DFT results

At the SevenNet-l3i5 (machine-learned potential) level, Ba$_3$AlNbO$_7$ [#107] shows a heat of formation of -2.79 eV/atom.
According to DFT (PBEsol), WTa$_3$O$_8$ [#65] (remark: doubtful: it includes the strain energy of another functional's geometry) has a heat of formation of -2.46 eV/atom.
According to DFT (PBEsol), ordered Mg$_{0.1}$Cd$_{0.1}$Zn$_{0.8}$O [#156] has a heat of formation of -1.55 eV/atom.
At the r2SCAN meta-GGA level, BiMn$_2$InO$_6$ [#146] (remark: doubtful: it includes the strain energy of another functional's geometry) shows a heat of formation of -1.81 eV/atom.